DFT results

When MgCd4Te3S2 (Cm) is calculated with DFT (LDA), the electron effective mass is 0.08 mₑ.